dissociative ionization of gaseous Re(OH)4 to Re(OH)3⁺ + OH + 2e⁻ by electron impact by r2SCAN-D4//ωB97X-D3(BJ) (remark: not checked against measurements; a ground state's spin is unsure) -> 0 K thermochemical threshold energy 10.84 eV
gas-phase dissociative ionization e⁻ + RuCp2 → RuCp + Cp⁺ + 2 e⁻ by ωB97M-V//ωB97X-D3(BJ) (remark: not checked against measurements) -> 0 K thermochemical threshold energy 14.17 eV
gas-phase dissociative electron attachment e⁻ + GaCpCl2 → GaCl2 + Cp⁻ by r2SCAN-D4//ωB97X-D3(BJ) (remark: not checked against measurements) -> 0 K thermochemical threshold energy 0.81 eV
the gas-phase ion-pair formation e⁻ + CoHF2 → CoHF⁺ + F⁻ + e⁻ by PBE0-D3(BJ)//ωB97X-D3(BJ) (remark: not checked against measurements) -> 0 K thermochemical threshold energy 10.80 eV
gas-phase dissociative ionization e⁻ + RuCp(CO) → Ru(CO)⁺ + Cp + 2 e⁻ by PBE0-D3(BJ)//ωB97X-D3(BJ) (remark: not checked against measurements) -> 0 K thermochemical threshold energy 11.06 eV
the gas-phase ion-pair formation e⁻ + SiMe3(NHSiMe3) → SiMe3⁺ + NHSiMe3⁻ + e⁻ by PBE0-D3(BJ)//ωB97X-D3(BJ) (remark: not checked against measurements) -> 0 K thermochemical threshold energy 9.35 eV
gas-phase DEA pathway from CF3CH2CH3 to the fragment anion CH3⁻ and its neutral counterpart CF3CH2, parent molecule: 1,1,1-trifluoropropane by r2SCAN-D4//ωB97X-D3(BJ) (remark: not checked against measurements) -> 0 K thermochemical threshold energy 3.73 eV
the gas-phase dissociative ionization e⁻ + SiOFBr → SiOBr⁺ + F + 2 e⁻ by B2GP-PLYP-D3(BJ)//ωB97X-D3(BJ) (remark: not checked against measurements) -> 0 K thermochemical threshold energy 15.00 eV
gas-phase dissociative electron attachment e⁻ + GeH3(tBu) → GeH2(tBu) + H⁻ by ωB97M-V//ωB97X-D3(BJ) (remark: not checked against measurements) -> 0 K thermochemical threshold energy 2.80 eV
the gas-phase dissociative ionization e⁻ + W(CO)4(NCMe) → W(CO)4 + MeCN⁺ + 2 e⁻, NCMe: acetonitrile by B2GP-PLYP-D3(BJ)//ωB97X-D3(BJ) (remark: not checked against measurements) -> 0 K thermochemical threshold energy 13.79 eV
the gas-phase dissociative ionization e⁻ + SiF3(NiPr2) → SiF2(NiPr2)⁺ + F + 2 e⁻ by PBE0-D3(BJ)//ωB97X-D3(BJ) (remark: not checked against measurements) -> 0 K thermochemical threshold energy 13.45 eV
gas-phase dissociative electron attachment e⁻ + 1,4-C6H4F2 → C6H4F (SMILES Fc1cc[c]cc1) + F⁻, parent molecule: 1,4-difluorobenzene by r2SCAN-D4//ωB97X-D3(BJ) (remark: not checked against measurements) -> 0 K thermochemical threshold energy 2.01 eV
gas-phase reaction e + AsH2Br → AsH2 + Br⁺ + 2e by PBE0-D3(BJ)//ωB97X-D3(BJ) (remark: not checked against measurements) -> 0 K thermochemical threshold energy 14.39 eV
dissociative ionization of gaseous Si(SiH3)Cl3 by electron impact to give SiCl3 + SiH3⁺ + 2 e⁻ by ωB97M-V//ωB97X-D3(BJ) (remark: not checked against measurements) -> 0 K thermochemical threshold energy 11.33 eV
gas-phase DEA pathway from GeH3(NCO) to the fragment anion NCO⁻ and its neutral counterpart GeH3 by B2GP-PLYP-D3(BJ)//ωB97X-D3(BJ) (remark: not checked against measurements) -> 0 K thermochemical threshold energy 0.71 eV
gas-phase dissociative ionization e⁻ + RuMeF → RuMe⁺ + F + 2 e⁻ by CCSD(T)//ωB97X-D3(BJ) (remark: not checked against measurements; a ground state's spin is unsure) -> 0 K thermochemical threshold energy 12.10 eV
dissociative attachment process e + CrOF → F⁻ + CrO in the gas phase by CCSD(T)//ωB97X-D3(BJ) (remark: not checked against measurements; some of this molecule's thresholds have a large triples correction) -> 0 K thermochemical threshold energy 2.49 eV
gas-phase negative ion formation via e⁻ + CF2ClI → CFClI⁻ + F by B2GP-PLYP-D3(BJ)//ωB97X-D3(BJ) (remark: not checked against measurements) -> 0 K thermochemical threshold energy 2.47 eV
dissociative ionization of gas-phase GeOF by electron impact to give GeF⁺ + O + 2e⁻ by ωB97M-V//ωB97X-D3(BJ) (remark: not checked against measurements) -> 0 K thermochemical threshold energy 11.37 eV
gas-phase ion-pair formation e⁻ + GeCl3(dmp) → GeCl3⁻ + dmp⁺ (rearranged) + e⁻, dmp: 3-dimethylaminopropyl by ωB97M-V//ωB97X-D3(BJ) (remark: not checked against measurements) -> 0 K thermochemical threshold energy 4.48 eV
gas-phase ion-pair formation e⁻ + SiMe2Cl → SiMeCl⁺ + CH3⁻ + e⁻ by CCSD(T)//ωB97X-D3(BJ) (remark: not checked against measurements) -> 0 K thermochemical threshold energy 10.93 eV
gas-phase dissociative ionization e⁻ + Hguan → (CH3)2NC(NH)NCH(CH3)2⁺ (rearranged) + iPr + 2 e⁻, parent molecule: N,N'-diisopropyl-N'',N''-dimethylguanidine by PBE0-D3(BJ)//ωB97X-D3(BJ) -> 0 K thermochemical threshold energy 8.66 eV
gas-phase negative ion formation via e⁻ + AlClBr → AlCl⁻ + Br by B2GP-PLYP-D3(BJ)//ωB97X-D3(BJ) (remark: not checked against measurements) -> 0 K thermochemical threshold energy 2.25 eV
the gas-phase dissociative ionization e⁻ + In(CF3)3 → In(CF3)2 + CF3⁺ + 2 e⁻ by B2GP-PLYP-D3(BJ)//ωB97X-D3(BJ) (remark: not checked against measurements) -> 0 K thermochemical threshold energy 11.45 eV
gas-phase ion-pair formation e⁻ + Co(NH2)(chd) → Co(NH2)⁻ + chd⁺ + e⁻, chd: 1,3-cyclohexadiene by B2GP-PLYP-D3(BJ)//ωB97X-D3(BJ) (remark: not checked against measurements; a ground state's spin is unsure; spin-contaminated) -> 0 K thermochemical threshold energy 8.76 eV
dissociative ionization of gas-phase IrOCl4 by electron impact to give IrCl4⁺ + O + 2e⁻ by PBE0-D3(BJ)//ωB97X-D3(BJ) (remark: not checked against measurements) -> 0 K thermochemical threshold energy 12.26 eV
electron-impact fragmentation of ReO3F gas into the cation ReO3⁺ and the atomic anion F⁻ by PBE0-D3(BJ)//ωB97X-D3(BJ) (remark: not checked against measurements) -> 0 K thermochemical threshold energy 12.76 eV
gas-phase dissociative ionization e⁻ + HfI(NMe2) → Hf(NMe2)⁺ + I + 2 e⁻ by r2SCAN-D4//ωB97X-D3(BJ) (remark: not checked against measurements) -> 0 K thermochemical threshold energy 9.67 eV
the gas-phase dissociative ionization e⁻ + MoF2(OH) → MoF2⁺ + OH + 2 e⁻ by PBE0-D3(BJ)//ωB97X-D3(BJ) (remark: not checked against measurements) -> 0 K thermochemical threshold energy 13.12 eV
gas-phase dissociative ionization e⁻ + SiMe3Br → SiMe2Br + CH3⁺ + 2 e⁻ by CCSD(T)//ωB97X-D3(BJ) (remark: not checked against measurements) -> 0 K thermochemical threshold energy 13.73 eV
gas-phase negative ion formation via e⁻ + CoOI2 → CoI2⁻ + O by r2SCAN-D4//ωB97X-D3(BJ) (remark: not checked against measurements; a ground state's spin is unsure; an electronic state is unsure) -> 0 K thermochemical threshold energy -0.24 eV
gas-phase dissociative ionization e⁻ + Ga(EtCp)Me → GaMe + EtCp⁺ + 2 e⁻ by r2SCAN-D4//ωB97X-D3(BJ) (remark: not checked against measurements; a ground state's spin is unsure) -> 0 K thermochemical threshold energy 9.04 eV